According to DD-r2SCANH, K2Na2OSe [P4mm] (+0.8% isotropic strain within the (100) plane) has a theoretical band gap of 4.05 eV.
According to PET-OMat-S (machine-learned potential), Sc2MnAuC [P4/mmm] (under 4 GPa) (remark: not the ground state) has a volume of 15.0 Å^3/atom.
According to PBEsol, MgAs2O6 [P-31m] has a formation energy per atom of -1.70 eV/atom.
According to PBEsol, fluorite-type FeSi2 (+2.4% isotropic strain within the (001) plane) has a frequency of the lowest Γ-point optical mode (negative values denote imaginary frequencies) of 287.4 1/cm.